DFT results

When epitaxial Ag strained to the in-plane lattice of Zn(0001) is calculated with PBEsol (remark: the same calculation in r2SCAN+rVV10 missed its lab check on wetting), the energy change per atom on transferring metal from its unstrained bulk to monolayer 1 (negative when it wets) is 0.41 eV, the layer 2 addition energy per atom, relative to the equilibrium bulk metal is 0.35 eV, the layer 3 addition energy per atom, relative to the equilibrium bulk metal is 0.30 eV, the γ(1 ML/substrate) − γ(bare substrate), with μ_metal = E_bulk is 1.12 J/m2, the −E_ads per atom for the first monolayer, relative to free atoms (positive = bound) is 2.68 eV and the subsurface burial energy of the first monolayer, per atom (negative if burial is favored) is -0.12 eV. We ran PBEsol on epitaxial Hf strained to the in-plane lattice of Mo(100) (remark: the same calculation in r2SCAN+rVV10 missed its lab check on wetting) and found that its energy change per atom on transferring metal from its unstrained bulk to monolayer 1 (negative when it wets) is -1.21 eV, its layer 2 addition energy per atom, relative to the equilibrium bulk metal is 0.08 eV, its layer 3 addition energy per atom, relative to the equilibrium bulk metal is 0.09 eV, its γ(1 ML/substrate) − γ(bare substrate), with μ_metal = E_bulk is -1.98 J/m2, its −E_ads per atom for the first monolayer, relative to free atoms (positive = bound) is 8.27 eV and its subsurface burial energy of the first monolayer, per atom (negative if burial is favored) is 1.37 eV. We ran RPBE on pseudomorphic Al on bare ZrN(100) (remark: the same calculation in r2SCAN+rVV10 missed its lab check on wetting) and found that its energy change per atom on transferring metal from its unstrained bulk to monolayer 1 (negative when it wets) is 0.19 eV, its layer 2 addition energy per atom, relative to the equilibrium bulk metal is 0.17 eV, its layer 3 addition energy per atom, relative to the equilibrium bulk metal is 0.20 eV, its γ(1 ML/substrate) − γ(bare substrate), with μ_metal = E_bulk is 0.29 J/m2 and its −E_ads per atom for the first monolayer, relative to free atoms (positive = bound) is 2.97 eV. We ran r2SCAN+rVV10 on a pseudomorphic Ag film on the bare Ta-terminated θ-TaN(0001) surface (remark: this method missed its lab check on wetting; the slab's magnetism may be an artefact) and found that its energy change per atom on transferring metal from its unstrained bulk to monolayer 1 (negative when it wets) is -0.53 eV, its layer 2 addition energy per atom, relative to the equilibrium bulk metal is -0.18 eV, its layer 3 addition energy per atom, relative to the equilibrium bulk metal is -0.01 eV, its γ(1 ML/substrate) − γ(bare substrate), with μ_metal = E_bulk is -1.15 J/m2 and its −E_ads per atom for the first monolayer, relative to free atoms (positive = bound) is 3.70 eV. When pseudomorphic Re on Al(110) is calculated with rev-vdW-DF2 (remark: the same calculation in r2SCAN+rVV10 missed its lab check on wetting), the energy change per atom on transferring metal from its unstrained bulk to monolayer 1 (negative when it wets) is 1.29 eV, the layer 2 addition energy per atom, relative to the equilibrium bulk metal is 0.39 eV, the layer 3 addition energy per atom, relative to the equilibrium bulk metal is -0.18 eV, the γ(1 ML/substrate) − γ(bare substrate), with μ_metal = E_bulk is 1.79 J/m2, the −E_ads per atom for the first monolayer, relative to free atoms (positive = bound) is 6.79 eV and the subsurface burial energy of the first monolayer, per atom (negative if burial is favored) is -1.25 eV. We ran PBEsol on epitaxial Pd strained to the in-plane lattice of Ir(100) (remark: the same calculation in r2SCAN+rVV10 missed its lab check on wetting) and found that its energy change per atom on transferring metal from its unstrained bulk to monolayer 1 (negative when it wets) is -0.56 eV, its layer 2 addition energy per atom, relative to the equilibrium bulk metal is -0.02 eV, its layer 3 addition energy per atom, relative to the equilibrium bulk metal is 0.06 eV, its γ(1 ML/substrate) − γ(bare substrate), with μ_metal = E_bulk is -1.23 J/m2, its −E_ads per atom for the first monolayer, relative to free atoms (positive = bound) is 5.01 eV and its subsurface burial energy of the first monolayer, per atom (negative if burial is favored) is 0.99 eV. We ran r2SCAN+rVV10 on epitaxial Ti strained to the in-plane lattice of Mg(0001) (remark: this method missed its lab check on wetting) and found that its energy change per atom on transferring metal from its unstrained bulk to monolayer 1 (negative when it wets) is 1.10 eV, its layer 2 addition energy per atom, relative to the equilibrium bulk metal is -0.14 eV, its layer 3 addition energy per atom, relative to the equilibrium bulk metal is 0.29 eV, its γ(1 ML/substrate) − γ(bare substrate), with μ_metal = E_bulk is 2.02 J/m2, its −E_ads per atom for the first monolayer, relative to free atoms (positive = bound) is 3.78 eV and its subsurface burial energy of the first monolayer, per atom (negative if burial is favored) is -0.51 eV. When epitaxial Pt strained to the in-plane lattice of Rh(111) is calculated with r2SCAN+rVV10 (remark: this method missed its lab check on wetting; the slab's magnetism may be an artefact), the energy change per atom on transferring metal from its unstrained bulk to monolayer 1 (negative when it wets) is -0.37 eV, the layer 2 addition energy per atom, relative to the equilibrium bulk metal is 0.06 eV, the layer 3 addition energy per atom, relative to the equilibrium bulk metal is 0.07 eV, the γ(1 ML/substrate) − γ(bare substrate), with μ_metal = E_bulk is -0.97 J/m2, the −E_ads per atom for the first monolayer, relative to free atoms (positive = bound) is 6.48 eV and the subsurface burial energy of the first monolayer, per atom (negative if burial is favored) is 0.43 eV. We ran RPBE on pseudomorphic Co on bare TiN(111), ending in Ti (remark: the same calculation in r2SCAN+rVV10 missed its lab check on wetting; the slab's magnetism may be an artefact) and found that its energy change per atom on transferring metal from its unstrained bulk to monolayer 1 (negative when it wets) is 0.07 eV, its layer 2 addition energy per atom, relative to the equilibrium bulk metal is 0.52 eV, its layer 3 addition energy per atom, relative to the equilibrium bulk metal is 0.44 eV, its γ(1 ML/substrate) − γ(bare substrate), with μ_metal = E_bulk is 0.14 J/m2 and its −E_ads per atom for the first monolayer, relative to free atoms (positive = bound) is 4.28 eV. When a pseudomorphic Fe overlayer on clean MgO(100) is calculated with rev-vdW-DF2 (remark: the same calculation in r2SCAN+rVV10 missed its lab check on wetting), the energy change per atom on transferring metal from its unstrained bulk to monolayer 1 (negative when it wets) is 2.34 eV, the layer 2 addition energy per atom, relative to the equilibrium bulk metal is -0.37 eV, the layer 3 addition energy per atom, relative to the equilibrium bulk metal is 0.21 eV, the γ(1 ML/substrate) − γ(bare substrate), with μ_metal = E_bulk is 4.26 J/m2 and the −E_ads per atom for the first monolayer, relative to free atoms (positive = bound) is 2.69 eV. When epitaxial Rh strained to the in-plane lattice of Ag(111) is calculated with RPBE (remark: the same calculation in r2SCAN+rVV10 missed its lab check on wetting), the energy change per atom on transferring metal from its unstrained bulk to monolayer 1 (negative when it wets) is 1.10 eV, the layer 2 addition energy per atom, relative to the equilibrium bulk metal is 0.11 eV, the layer 3 addition energy per atom, relative to the equilibrium bulk metal is 0.22 eV, the γ(1 ML/substrate) − γ(bare substrate), with μ_metal = E_bulk is 2.29 J/m2, the −E_ads per atom for the first monolayer, relative to free atoms (positive = bound) is 3.89 eV and the subsurface burial energy of the first monolayer, per atom (negative if burial is favored) is -0.42 eV. When a pseudomorphic Ag overlayer on clean ZrN(100) is calculated with PBEsol (remark: the same calculation in r2SCAN+rVV10 missed its lab check on wetting), the energy change per atom on transferring metal from its unstrained bulk to monolayer 1 (negative when it wets) is 0.72 eV, the layer 2 addition energy per atom, relative to the equilibrium bulk metal is -0.12 eV, the layer 3 addition energy per atom, relative to the equilibrium bulk metal is -0.02 eV, the γ(1 ML/substrate) − γ(bare substrate), with μ_metal = E_bulk is 1.11 J/m2 and the −E_ads per atom for the first monolayer, relative to free atoms (positive = bound) is 2.36 eV. We ran rev-vdW-DF2 on pseudomorphic Zn on monolayer WS2 (remark: the same calculation in r2SCAN+rVV10 missed its lab check on wetting; a layer relaxed to another structure in this method) and found that its energy change per atom on transferring metal from its unstrained bulk to monolayer 1 (negative when it wets) is 0.66 eV, its layer 2 addition energy per atom, relative to the equilibrium bulk metal is 0.28 eV, its γ(1 ML/substrate) − γ(bare substrate), with μ_metal = E_bulk is 1.22 J/m2 and its −E_ads per atom for the first monolayer, relative to free atoms (positive = bound) is 0.44 eV. When pseudomorphic Hf on V(100) is calculated with PBEsol (remark: the same calculation in r2SCAN+rVV10 missed its lab check on wetting), the energy change per atom on transferring metal from its unstrained bulk to monolayer 1 (negative when it wets) is -0.33 eV, the layer 2 addition energy per atom, relative to the equilibrium bulk metal is 0.30 eV, the layer 3 addition energy per atom, relative to the equilibrium bulk metal is -0.03 eV, the γ(1 ML/substrate) − γ(bare substrate), with μ_metal = E_bulk is -0.60 J/m2, the −E_ads per atom for the first monolayer, relative to free atoms (positive = bound) is 7.39 eV and the subsurface burial energy of the first monolayer, per atom (negative if burial is favored) is 1.12 eV. We ran PBEsol on epitaxial Ru strained to the in-plane lattice of Ti(0001) (remark: the same calculation in r2SCAN+rVV10 missed its lab check on wetting; the slab's magnetism may be an artefact; includes a change of the substrate itself) and found that its energy change per atom on transferring metal from its unstrained bulk to monolayer 1 (negative when it wets) is -0.33 eV, its layer 2 addition energy per atom, relative to the equilibrium bulk metal is 0.95 eV, its γ(1 ML/substrate) − γ(bare substrate), with μ_metal = E_bulk is -0.73 J/m2, its −E_ads per atom for the first monolayer, relative to free atoms (positive = bound) is 8.10 eV and its subsurface burial energy of the first monolayer, per atom (negative if burial is favored) is -0.22 eV. When pseudomorphic Zr on O-terminated TiN(111) (1 ML O at the next N positions) is calculated with r2SCAN+rVV10 (remark: this method missed its lab check on wetting; an idealized termination), the energy change per atom on transferring metal from its unstrained bulk to monolayer 1 (negative when it wets) is 0.41 eV, the layer 2 addition energy per atom, relative to the equilibrium bulk metal is -0.12 eV, the layer 3 addition energy per atom, relative to the equilibrium bulk metal is 0.20 eV, the γ(1 ML/substrate) − γ(bare substrate), with μ_metal = E_bulk is 0.85 J/m2 and the −E_ads per atom for the first monolayer, relative to free atoms (positive = bound) is 5.55 eV.